DFT results

Within DD-PBE0 on HSE06 geometries, the F-N pair (F_O–N_O) in monoclinic ZrO₂ in P2₁/c (charge +1, spin 1/2, on the O site with 3 Zr at a mean 2.09 Å and the O site with 3 Zr at a mean 2.09 Å, about C1 symmetry, nucleus: Zr with 5 O at 2.05 to 2.22 Å, 1 N at 2.13 Å and 1 F at 2.35 Å, 2.13 Å from the atom with the most spin) (remark: this charge is never the stable one; the isotropic part lacks core polarization) is found to have a ⁹¹Zr dipolar hyperfine term T (A∥ = a_iso + 2T) of -0.78 MHz.